Computed values

r2SCAN predicts that BaCu2Se2 (Pnma) (+1.2% biaxial strain in the (001) plane) has a hole conductivity effective mass (directional harmonic mean) of 0.441 mₑ, a strain energy of 2.038 meV per atom and a mean in-plane stress σ_∥ (positive = tensile) of 1.202 GPa. vdW-DF-cx predicts that ordered Mg0.5Hg0.25Zn0.25Se (R3m, #160) has a conduction-band effective mass of 0.10 mₑ. PBEsol predicts that Ni8Zn (I4/mmm, #139) has an incompressibility of 216 GPa. r2SCAN gives MgMnO2 (P21/m, #11) a maximum spin magnetic moment on a single atom of 4.463 Bohr magnetons.